Calculated properties

We ran DFT-PBEsol on the (010) surface of Ta2AsP [Imm2] (5.1 Å film) and found that its density of states within about 0.2 eV of the Fermi energy is 0.942 states/eV per atom.
We ran DFT-PBEsol on Pt2GeSi [Pmma] and found that its density of states within about 0.2 eV of the Fermi energy is 0.169 states/eV per atom.
When FePtNi [Imm2] is calculated with DFT-PBE, the density of states within about 0.2 eV of the Fermi energy is 0.825 states/eV per atom, the ⟨v_F⟩ is 3.411 10⁵ m/s, the spin polarization near the Fermi level is -48.52 % and the largest atomic spin magnetic moment is 2.903 Bohr magnetons.
We ran DFT-PBE on TiIrSi2(010) surface [P2_1/m] (6.0 Å film) and found that its density of states within about 0.2 eV of the Fermi energy is 0.704 states/eV per atom.
We ran RPBE on IrO2(100) surface [P4_2/mnm] (11.4 Å film) and found that its density of states within about 0.2 eV of the Fermi energy is 0.845 states/eV per atom.
We ran DFT (LDA) on ordered NiP0.5As0.5(11-20) surface [P-6m2] (3.5 Å film) and found that its density of states within about 0.2 eV of the Fermi energy is 0.484 states/eV per atom.
We ran BLYP on Ti4C3N(11-20) surface [R-3m] (4.5 Å film) and found that its density of states within about 0.2 eV of the Fermi energy is 0.505 states/eV per atom.
When a (110) film of CoAl (about 8 Å thick, with Ga for the outermost Al) is calculated with DFT-PBEsol, the density of states within about 0.2 eV of the Fermi energy is 0.717 states/eV per atom.
We ran DFT-PBE on a (100) film of PtSi (about 11 Å thick) and found that its density of states within about 0.2 eV of the Fermi energy is 0.276 states/eV per atom.
We ran DFT-PBEsol on ZrTi2N3(10-10) surface [P-3m1] (8.0 Å film) and found that its density of states within about 0.2 eV of the Fermi energy is 0.540 states/eV per atom.
We ran WC on TiTaSi2 [Immm] and found that its density of states within about 0.2 eV of the Fermi energy is 0.479 states/eV per atom and its ⟨v_F⟩ is 5.441 10⁵ m/s.
We ran PBE+D3 on epsilon-Ag3Sn [Pmmn] and found that its density of states within about 0.2 eV of the Fermi energy is 0.287 states/eV per atom.
We ran DFT-PBEsol on HfNiGeSi(100) surface [Pmn2_1] (7.8 Å film) and found that its density of states within about 0.2 eV of the Fermi energy is 0.446 states/eV per atom.
When NiCu5 [Cmmm] is calculated with DFT-PBEsol, the density of states within about 0.2 eV of the Fermi energy is 0.378 states/eV per atom.
We ran AM05 on the (111) surface of NiSi2 [Fm-3m] (6.3 Å film) and found that its density of states within about 0.2 eV of the Fermi energy is 0.457 states/eV per atom.
We ran DFT (LDA) on ZrTi4N5 [I4/mmm] and found that its density of states within about 0.2 eV of the Fermi energy is 0.397 states/eV per atom.
We ran DFT (LDA) on a (0001) film of Ag (about 7 Å thick, with In for the outermost Ag) (remark: doubtful) and found that its density of states within about 0.2 eV of the Fermi energy is 0.305 states/eV per atom.
We ran r2SCAN+D3(BJ) on a sheet of HfSnSe4 [P2/m] (3 layers) and found that its density of states within about 0.2 eV of the Fermi energy is 0.187 states/eV per atom.
When NiAuSn8(010) surface [C222] (5.8 Å film) is calculated with DFT-PBE (remark: doubtful), the density of states within about 0.2 eV of the Fermi energy is 0.193 states/eV per atom.
We ran optB88-vdW on AuGa [Pnma] and found that its density of states within about 0.2 eV of the Fermi energy is 0.273 states/eV per atom.
When Au2In3Sn(11-20) surface [R3m] (7.0 Å film) is calculated with DFT-PBE, the density of states within about 0.2 eV of the Fermi energy is 0.477 states/eV per atom.
We ran WC on CoNiAl2(100) surface [P2_1] (13.7 Å film) and found that its density of states within about 0.2 eV of the Fermi energy is 0.677 states/eV per atom.
When the (110) surface of rock-salt InN [Fm-3m] (11.5 Å film) is calculated with DFT (LDA), the density of states within about 0.2 eV of the Fermi energy is 0.176 states/eV per atom.
When rock-salt ScS(110) surface [Fm-3m] (7.3 Å film) is calculated with DFT (r2SCAN), the density of states within about 0.2 eV of the Fermi energy is 0.506 states/eV per atom.
We ran LDA (VWN) on a sheet of ZrSnSe4 [P2/m] (2 layers) and found that its density of states within about 0.2 eV of the Fermi energy is 0.240 states/eV per atom.
We ran DFT (r2SCAN) on Fe2Ni(110) surface [Cmme] (4.6 Å film) and found that its density of states within about 0.2 eV of the Fermi energy is 0.828 states/eV per atom, its spin polarization near the Fermi level is -64.08 % and its largest atomic spin magnetic moment is 3.009 Bohr magnetons.
When C14 Laves phase ZrRe2(10-10) surface (9.2 Å film) is calculated with DFT-PBE, the density of states within about 0.2 eV of the Fermi energy is 1.003 states/eV per atom.
When A15 W(001) surface (3.1 Å film) is calculated with DFT-PBEsol (remark: doubtful), the density of states within about 0.2 eV of the Fermi energy is 0.942 states/eV per atom.
When a sheet of W2MoReS8 [Pm] (2 layers) is calculated with DFT-PBEsol, the density of states within about 0.2 eV of the Fermi energy is 0.444 states/eV per atom.
We ran DFT (LDA) on TaSnS2Se2 [P2/m] and found that its density of states within about 0.2 eV of the Fermi energy is 0.396 states/eV per atom.
We ran DFT-PBE on PtNiAl2(100) surface [P2_1] (14.2 Å film) and found that its density of states within about 0.2 eV of the Fermi energy is 0.292 states/eV per atom.
We ran rev-vdW-DF2 on a sheet of VOCl [Pmmn] (1 layer) and found that its density of states within about 0.2 eV of the Fermi energy is 0.789 states/eV per atom, its spin polarization near the Fermi level is 100 % and its largest atomic spin magnetic moment is 1.871 Bohr magnetons.